Simulation summary

We ran HSE06 on r²SCAN geometries on an O atom (neighbours Ga at 1.82 Å (which has 4 O), Zn at 1.92 Å (4 O), Zn at 1.98 Å (3 O); 2.96 Å from the defect) at interstitial H (charge -1; as H on metal; nearest metals Zn at 1.6 Å, Zn at 1.7 Å, Ga at 2.7 Å, Zn at 3.1 Å and In at 3.1 Å) in InGaZnO4 in a low-density amorphous state at 5.24 g/cm³ (remark: such values missed their lab check; a learned potential made the glass; usually not the lowest form at this charge) and found that its ¹⁷O quadrupolar coupling constant C_Q is 3.85 MHz and its asymmetry η_Q of the quadrupole coupling tensor is 0.69. When MoCl5 adsorbed on a full inhibitor layer of dichlorodimethylsilane (bound by SiMe2Cl2 + H* → SiC2H6Cl* + HCl; 2.6 per nm²), less one molecule per cell, on amorphous Si3N4 film surface with NH2 and NH site densities of 4.3 and 4.3 nm⁻², respectively (1.16 nm² periodic slab, gas held at 10 Pa) is calculated with transition-state theory on rev-vdW-DF2//r²SCAN+rVV10 (remark: not checked against measurements; one patch of a glass that a learned potential made; the slab has a lower form; with estimated vibrations), the log10(equilibrium coverage) of the molecularly adsorbed species at 400 °C, as a fraction of sites and with reactions neglected is -7.2. We ran PBEsol on r²SCAN geometries on Au diffusion by exchange with a vacancy in HfN in Fm-3m (Hf-site species + V_Hf pair, chemical-potential range cut off by elemental precipitation or spontaneous vacancies, stability against other compounds not imposed) (remark: the same calculation in r2SCAN missed its lab check; diffusion in real samples may be far faster) and found that its activation energy for diffusion including vacancy formation in the hafnium-rich limit is 5.13 eV and its activation energy for diffusion including vacancy formation in the nitrogen-rich limit is 3.23 eV. When the reaction SiH3(g) + H* → SiH4(g) (abstraction by a radical) at a surface Si atom on hydrogen-covered 4H-SiC(11-20) (1.07 nm² surface cell) is calculated with RPBE//r²SCAN+rVV10 (remark: not checked against measurements), the adsorption energy before reaction, E(adsorbed) − E(separated) is 0.07 eV, the energy of the separated products relative to the separated reactants is -0.19 eV, the reaction energy from separated reactants to adsorbed products, before desorption is -0.09 eV and the desorption energy of the gas-phase product is -0.09 eV. We ran HSE06 + Boltzmann transport with a constant relaxation time on Lu3Cu4Si4 in Immm (r2SCAN structure, axes a < b < c) (remark: the same calculation in r2SCAN missed its lab check on Hall coefficients for a constant mean free path; a component's sign depends on the scattering that is assumed; so anisotropic that a polycrystal's value can lie far from the mean) and found that its ordinary Hall effect (OHE) coefficient in a weak a-axis magnetic field at 295 K (negative for electrons) is 5.55 ×10⁻¹⁰ m³/C, its normal Hall coefficient at 295 K (low field along b, negative for n-type conduction) is -0.055 ×10⁻¹⁰ m³/C, its initial slope dρ_H/dB of the ordinary Hall resistivity at 295 K for B ∥ c (negative if electron-like) is 9.38 ×10⁻¹⁰ m³/C and its 295 K ordinary Hall coeff. (low field, avg. over directions, − for electrons, + for holes) is 4.96 ×10⁻¹⁰ m³/C. We ran B2GP-PLYP-D3(BJ)//ωB97X-D3(BJ) on the B(OH2) + Cl channel of gas-phase BCl(OH2) dissociation (remark: not checked against measurements) and found that its dissociation energy at 0 K is 5.07 eV. When a freestanding 0.77-nm-thick (100)-oriented thin film of Ir in Fm-3m (4-atomic-layer slab, ordered H adsorption on the top side at a coverage of 6.7 × 10¹⁴ atoms/cm², conduction along [001] at 300 K) is calculated with r2SCAN (remark: not checked against measurements), the Sharvin conductance per width G_Sh/W at a Fermi-level offset of -0.2 eV is 18.7 G₀/nm, the Sharvin conductance per width G_Sh/W at a Fermi-level offset of -0.1 eV is 19.1 G₀/nm, the Sharvin conductance per width G_Sh/W at a Fermi-level offset of +0.1 eV is 16.4 G₀/nm and the Sharvin conductance per width G_Sh/W at a Fermi-level offset of +0.2 eV is 15.5 G₀/nm. When an Au interstitial defect (Au_i) in Si-I (charge 0, spin 1/2, about Td symmetry, nucleus: Au with 10 Si at 2.49 to 2.79 Å, part of the defect and with the most spin) is calculated with r²SCAN on HSE06 geometries (remark: transition-metal guests' couplings missed their lab check; this charge is never the stable one; probably depends on the cell's size), the ¹⁹⁷Au Fermi contact term a_iso is 812 MHz and the ¹⁹⁷Au anisotropic hyperfine coupling b (A_∥ = a + 2b) is 0.00 MHz. When [Co(H2O)6]²⁺ + HO2⁻ = [Co(HO2)(H2O)5]⁺ + H2O (aqueous) (ligand, in any protonation state: peroxide) is calculated with PBE0-D3(BJ)/SMD//B3LYP-D4 with no outer waters (remark: the same calculation in ωB97M-V/SMD missed its lab check; the method's mean absolute error on like measurements is 8.8 log units), the log K for binding at 25 °C is 11.5. When monoclinic (P21/c) Hf0.5Zr0.5O2 with Sc on 6.25% of the cation sites, compensating vacancies on 1.56% of the O sites and uncompensated vacancies on 3.12% of the O sites (stress-free, one quasi-random Hf15Zr15Sc2O61 cell) is calculated with r²SCAN+rVV10 (remark: not checked against measurements), the pseudocubic lattice parameter, shortest axis is 5.113 Å, the b_pc (a_pc ≤ b_pc ≤ c_pc) is 5.197 Å and the longest pseudocubic lattice parameter is 5.260 Å. When the reaction MoCl5 → MoCl4* + Cl* at a full inhibitor layer of bis(dimethylamino)dimethylsilane (bound by SiMe2(NMe2)2 → SiC4H12N* + C2H6N*; 1.3 per nm²) on clean W(110) (1.48 nm² periodic slab, gas held at 10 Pa) is calculated with transition-state theory on r²SCAN+rVV10 (remark: not checked against measurements; an unconfirmed saddle; the adsorbed precursor is ionized, so this holds only at about one per cell; the inhibitors move aside, over an unknown barrier; with estimated vibrations), the log10 of net reaction events per site per second at 250 °C, disregarding competing reactions is 4.1, the log10 of net reaction events per site per second at 400 °C, disregarding competing reactions is 4.1 and the log10 of net reaction events per site per second at 550 °C, disregarding competing reactions is 4.0. When the Cl⁻ + YCl2(AsH3)⁺ ion-pair channel of gas-phase YCl3(AsH3) under electron impact is calculated with r²SCAN-D4//ωB97X-D3(BJ) (remark: not checked against measurements), the thermodynamic energy threshold E_thr at 0 K is 7.70 eV. We ran rev-vdW-DF2 on Zn in place of one Si atom 2.7 Å below the Si-terminated IrSi(011) surface (axes b < a < c) and found that its z(Zn) − z(top atoms of clean surface) is -2.57 Å, its Δr(Zn) relative to the lattice site is 0.14 Å, its r(Zn–nearest Ir) is 2.52 Å, its r(Zn–nearest Si) is 2.77 Å, its atoms-in-molecules (AIM) charge of zinc is 0.49 e and its largest shift in a host atom's position is 0.25 Å. We ran DD-PBE0 on HSE06 geometries on C at the O position complexed with C at the O position (CO–CO) in monoclinic HfO2 (charge -1, spin 1/2, on the O site with 4 Hf at a mean 2.20 Å and the O site with 3 Hf at a mean 2.08 Å, about C1 symmetry, nucleus: Hf with 6 O at 2.02 to 2.51 Å and 1 C at 2.23 Å, 2.23 Å from the atom with the most spin) and found that its spin density integrated over the atom's Voronoi cell is 0.072 electrons. We ran ωB97M-V/SMD//B3LYP-D4 with no outer waters on the [GaBr(H2O)5]2+ cation in aqueous media (S = 0 state in an octahedral environment) and found that its Ga IAO atomic charge is 1.19 e, its IAO charge on the Br ligand is -0.39 e, its average net charge per water ligand from IAO population analysis is 0.24 e and its net atomic charge of the most positive H from IAO population analysis is 0.455 e. We ran LC-ωPBE-D3(BJ)/SMD//B3LYP-D4 with no outer waters and a literature proton hydration energy on the dissociation of [CoF4(H2O)2]⁻ into [CoF4(OH)(H2O)]²⁻ and H⁺ in water (remark: the same calculation in ωB97M-V/SMD missed its lab check; the method's mean absolute error on like measurements is 4.1 log units) and found that its negative base-10 logarithm of the acid dissociation constant at 25 °C is 12.9. We ran ωB97M-V//ωB97X-D3(BJ) on the electron-induced loss of a singly charged fluorine cation from gas-phase SnF3(OH) leaving neutral SnF2(OH) and 2 free electrons (remark: not checked against measurements) and found that its thermodynamic energy threshold E_thr at 0 K is 22.03 eV. We ran r2SCAN on the asymmetric 33.6° grain boundary (-2 -13 5)/(-3 -3 2) (Σ33) in CsCl-type OsAl (remark: not checked against measurements) and found that its grain boundary energy is 1.61 J/m². When the reaction Al* + 3 F* + pyridine(g) → Al vacancy + AlF3(py)(g) (py = pyridine) at a top Al atom (originally bonded to 3 O and 3 F) on fluorinated α-Al2O3(0001), with 15.3 F per nm² (1.37 nm² cell) is calculated with RPBE//r²SCAN+rVV10 (remark: not checked against measurements), the ΔE_overall per atom removed is 0.91 eV. When the clean RuAl(110) surface after uptake of 8.0 Br atoms/nm² (1.00 nm² surface cell) is calculated with r²SCAN+rVV10 (remark: from a provisional projection; r2SCAN+rVV10's magnetism here may be an artefact), the mean Br-Ru ICOHP (added Br bonded to 1 Al and 2 Ru) is -1.46 eV, the mean Br-Ru bond order ICOBI (added Br bonded to 1 Al and 2 Ru) is 0.27, the mean Br-Al ICOHP (added Br bonded to 1 Al and 2 Ru) is -4.02 eV and the mean Br-Al bond order ICOBI (added Br bonded to 1 Al and 2 Ru) is 0.51. We ran transition-state theory on optB88-vdW//r²SCAN+rVV10 on the reaction Mo(NtBu)2(NMe2)2 → Mo(NtBu)(NMe2)2* + NtBu* (Mo(NtBu)2(NMe2)2 = bis(tert-butylimido)bis(dimethylamido)molybdenum) at a full inhibitor layer of 3-hexyne (bound by hexyne → C6H9* + ½ H2; 3.3 per nm²) on clean Mo(110) (1.54 nm² periodic slab, gas held at 10 Pa) (remark: not checked against measurements; from a constrained structure, not a true saddle; its electronic state is in doubt; with estimated vibrations) and found that its log10(k/s⁻¹) from the adsorbed state at 250 °C is -49.8. When the reaction O(surface) + F2(g) → 2 F(surface) + 1/2 O2(g) on F-substituted α-cristobalite SiO2(101) (4.9 F/nm² before substitution, 1.2 O/nm² removed, 2 F added per O removed) (1.63 nm² surface cell) is calculated with rev-vdW-DF2//r²SCAN+rVV10 (remark: not checked against measurements), the integral reaction energy at this coverage, averaged from zero coverage is -3.74 eV. When Pt(PF3)2 adsorbed on Si-terminated PtSi(011) (axes b < a < c) is calculated with RPBE//rev-vdW-DF2 (remark: the same calculation in rev-vdW-DF2 missed its lab check), the ΔE_f [Pt(s), HF(g), PH3(g), H2(g) reference] is -3.80 eV. We ran r²SCAN+rVV10 on hexafluorobutadiene adsorbed on bare monoclinic ZrO2(-111) (non-dissociative adsorption, θ = 0.75 nm⁻²) (remark: at best metastable, as a reacted form is lower in r2SCAN+rVV10) and found that its surface deformation energy is 2.11 eV, its ΔE_def of the adsorbate is 3.74 eV, its ΔE_int of the deformed adsorbate and slab is -7.78 eV and its dispersion component of the adsorption energy from the nonlocal correlation functional is -0.54 eV.